Simulation summary

A free-standing (100) slab, 0.77 nm thick, of cubic iridium (Fm-3m, cubic) (4 atomic layers, with 6.7 H atoms/nm² adsorbed in an ordered layer on the top face, 300 K, current along [001]) was studied in r2SCAN meta-GGA (remark: not checked against measurements), where its ballistic conductance normalised to width equals 17.6 G₀/nm, its ballistic conductance per unit cross-sectional area equals 1.77 ×10¹⁵ S/m², its bulk-normalized ballistic conductance per area equals 0.877, its conductivity normalised by its bulk value at the same constant τ equals 0.542 and its G<sub>bal</sub>/G<sub>bal</sub>,clean along the same crystal direction equals 0.794. A free-standing (111) slab, 0.61 nm thick, of cubic cobalt disilicide (Fm-3m, cubic) (6 atomic layers, both faces Si-terminated and cut 0.77 Å above the next Co layer, with 8.2 F atoms/nm² adsorbed in an ordered layer on the top face, 300 K, current along [10-1]) was studied in RPBE on rescaled r2SCAN geometries (remark: not checked against measurements), where its ballistic electrical conductance per unit width with a rigid -0.2 eV shift of the Fermi level equals 5.78 G₀/nm, its ballistic electrical conductance per unit width with a rigid -0.1 eV shift of the Fermi level equals 5.02 G₀/nm, its ballistic electrical conductance per unit width with a rigid +0.1 eV shift of the Fermi level equals 4.64 G₀/nm and its ballistic electrical conductance per unit width with a rigid +0.2 eV shift of the Fermi level equals 4.90 G₀/nm. Within r2SCAN meta-GGA, a free-standing 1.29 nm thick (100) film of NiAl (Pm-3m) (9 atomic layers, both faces Al-terminated, 300 K, current along [010]) (remark: not checked against measurements) is found to have a ballistic electrical conductance per unit width with a rigid -0.2 eV shift of the Fermi level of 16.8 G₀/nm, a ballistic electrical conductance per unit width with a rigid -0.1 eV shift of the Fermi level of 15.7 G₀/nm, a ballistic electrical conductance per unit width with a rigid +0.1 eV shift of the Fermi level of 16.4 G₀/nm and a ballistic electrical conductance per unit width with a rigid +0.2 eV shift of the Fermi level of 17.2 G₀/nm. Within RPBE on rescaled r2SCAN geometries, a free-standing (110) slab, 1.05 nm thick, of cubic ruthenium aluminide (Pm-3m, cubic) (5 atomic layers, with 7.9 Cl atoms/nm² adsorbed in an ordered layer on the top face, 300 K, current along [001]) (remark: not checked against measurements; functionals differ widely on its moments; the adsorbed atoms are so close that they probably repel and overlap) is found to have a ballistic electrical conductance per unit width with a rigid -0.2 eV shift of the Fermi level of 17.9 G₀/nm, a ballistic electrical conductance per unit width with a rigid -0.1 eV shift of the Fermi level of 17.1 G₀/nm, a ballistic electrical conductance per unit width with a rigid +0.1 eV shift of the Fermi level of 13.3 G₀/nm and a ballistic electrical conductance per unit width with a rigid +0.2 eV shift of the Fermi level of 10.6 G₀/nm. Within r2SCAN meta-GGA, a free-standing (11-20) slab, 0.65 nm thick, of hexagonal molybdenum phosphide (P-6m2, hexagonal) (4 atomic layers, 300 K, current along [1-100]) (remark: not checked against measurements) is found to have a ballistic conductance normalised to width of 2.58 G₀/nm, a ballistic conductance per unit cross-sectional area of 0.309 ×10¹⁵ S/m², a bulk-normalized ballistic conductance per area of 0.521 and a conductivity normalised by its bulk value at the same constant τ of 0.193. Within r2SCAN meta-GGA, a free-standing 0.43 nm thick (0001) film of Ru (P63/mmc) (2 atomic layers, 300 K, current along [1-100]) (remark: not checked against measurements) is found to have a ballistic electrical conductance per unit width with a rigid -0.2 eV shift of the Fermi level of 9.66 G₀/nm, a ballistic electrical conductance per unit width with a rigid -0.1 eV shift of the Fermi level of 9.56 G₀/nm, a ballistic electrical conductance per unit width with a rigid +0.1 eV shift of the Fermi level of 9.09 G₀/nm and a ballistic electrical conductance per unit width with a rigid +0.2 eV shift of the Fermi level of 11.7 G₀/nm. Within RPBE on rescaled r2SCAN geometries, a free-standing (111) slab, 0.18 nm thick, of cubic molybdenum (Im-3m, cubic) (2 atomic layers, 300 K, current along [1-21]) (remark: not checked against measurements; gapped, so only thermal carriers conduct and the value is very unsure) is found to have a ballistic conductance normalised to width of 0.000 G₀/nm, a ballistic conductance per unit cross-sectional area of 0.000 ×10¹⁵ S/m², a bulk-normalized ballistic conductance per area of 0.000 and a conductivity normalised by its bulk value at the same constant τ of 0.000. A free-standing (100) slab, 0.61 nm thick, of cubic scandium trialuminide (Pm-3m, cubic) (3 atomic layers, both faces Al-terminated, 300 K, current along [011]) was studied in r2SCAN meta-GGA (remark: not checked against measurements), where its ballistic conductance normalised to width equals 5.43 G₀/nm, its ballistic conductance per unit cross-sectional area equals 0.687 ×10¹⁵ S/m², its bulk-normalized ballistic conductance per area equals 1.20 and its conductivity normalised by its bulk value at the same constant τ equals 0.834.